Simulation summary

| Crystal | Space group | Theory | Remark | Volume [Å³ per atom] |
|---|---|---|---|---|
| BaCuIn | P$\bar{6}$m2, no. 187 | SG4 | - | 28.6 |
| ordered Sn$_{0.6}$Si$_{0.3}$Ge$_{0.1}$ | R3m, no. 160 | PET-OMAD-S (machine-learned potential) | - | 28.7 |
| TiNb2AlC2 | P3m1 | DFT (r2SCAN) | - | 13.2 |
| RuZnGaAl | F-43m | MACE-MPA-0 (machine-learned potential) | - | 14.0 |
| PbSbO$_2$I | P2$_1$/m, no. 11 | DFT (r2SCAN) | - | 24.7 |
| YWO$_4$ | Cmmm, no. 65 | DFT (r2SCAN) | - | 13.0 |
| MgMn$_2$O$_8$ | P$\bar{3}$m1, no. 164 | HSE06+D3 | doubtful: it relaxed to a cell whose proportions differ from the given one's by over 8% | 14.8 |
| Rh$_2$Ni | Immm, no. 71 | DFT (r2SCAN) | - | 12.8 |